DFT results

ordered Sc$_{0.25}$Al$_{0.75}$N (space group Amm2) by DFT (r2SCAN) -> highest zone-centre vibration of the computed cell 818.0 cm⁻¹
Au$_6$NbTa$_2$ (space group R$\bar{3}$m) by LAK (remark: doubtful: it includes the strain energy of another functional's geometry) -> energy of mixing from NbAu2 and TaAu2 in the P6/mmm structure -0.624 meV/atom
SrB$_2$PtO$_6$ (space group R$\bar{3}$), at 6 GPa by DFT (r2SCAN) -> change in volume -4.360 %
PtY$_2$Ge (space group Amm2) by hybrid DFT (HSE06) -> energy of formation -1.23 eV per atom
Cd3SSeTe (space group C2221, #20) by DFT (r2SCAN) -> hole mass (harmonic mean over directions) 0.255 m_e, highest zone-centre vibration of the computed cell 262.4 cm⁻¹, energy of mixing from Cd3Se2Te and Cd3S2Te in the I-4m2 structure 0.500 meV/atom
Mg$_2$PbSeTe$_2$ (space group Cm) by DFT (r2SCAN) -> volume 34.8 Å³ per atom
sodium hydroselenide (space group Amm2) by hybrid DFT (HSE06) -> computed band gap 2.90 eV
Sn$_6$PtPdSr$_2$ (space group Amm2) by LAK -> density of states within about 0.4 eV of the Fermi level 0.320 states/eV per atom
In2SnPb (space group I-4m2), +2% uniaxial strain along [010], other dimensions held by PBEsol+D3(BJ) -> density of states within about 0.2 eV of the Fermi level 0.543 states/eV per atom
AgLuSSe (space group R$\bar{3}$m) by MACE-MPA-0 (machine-learned potential) -> energy of formation -1.21 eV per atom
ZnPtNiLa$_2$ (space group Cm) by PET-OMat-S (machine-learned potential) -> highest zone-centre vibration of the computed cell 160.8 cm⁻¹, energy of mixing from La2Ni2Zn and La2Pt2Zn in the Immm structure -7.488 meV/atom
Sn$_2$AuCu$_3$ (space group P$\bar{3}$m1) by PET-OMat-S (machine-learned potential) -> energy of formation 0.07 eV per atom
In$_2$AuPt$_5$ (space group I4/mmm) by WC -> computed band gap 0.00 eV
CuPdLaCa (space group Amm2) by hybrid DFT (HSE06) -> density of states within about 0.2 eV of the Fermi level 0.557 states/eV per atom, mean Fermi velocity 4.317 10⁵ m/s
K4SiGeP4 (space group I222), +2% uniaxial strain along [001] by DFT (r2SCAN) -> volume 28.1 Å³ per atom
Ba3Sr3AsP2Br3 (space group Cm) by DD-r2SCANH -> computed band gap 2.65 eV